Simulation summary

compound & symmetry & system & theory & remark & result \\
\hline
beta-Si3N4 & P63/m & interstitial Rh, net spin 2 μB at charge +1 and 1 μB at charge 0 & HSE06 & from an extrapolated curve; such barriers missed their lab check, and real ones can be far lower & classical e⁻ capture barrier (CCD curve crossing, q_initial = +1) 1.31 eV \\
monoclinic HfO₂ & P2₁/c, monoclinic & P dopant on an O site (P(O)), 4-coordinate O site, mean O–Hf bond length 2.20 Å, spin-only moments 1 μB (charge +4) and 0 μB (charge +3) & HISS & it has rearranged away from the named sites; one charge is never the lowest (negative U); an unsure charge correction; the host also self-traps holes; such barriers missed their lab check, and real ones can be far lower & classical h⁺ capture barrier (CCD curve crossing, q_initial = +3) 0.38 eV; nonradiative hole capture barrier in the Marcus approximation, charge state +3 before capture 0.35 eV \\
wurtzite GaN & P6₃mc, hexagonal & Pd dopant on a Ga site (Pd(Ga)), spin magnetic moments of 2 and 3 μB in charge states +1 and 0, respectively & DD-r2SCAN & such barriers missed their lab check, and real ones can be far lower & classical e⁻ capture barrier (CCD curve crossing, q_initial = +1) 2.42 eV; nonradiative hole capture barrier in the Marcus approximation, charge state 0 before capture 0.02 eV \\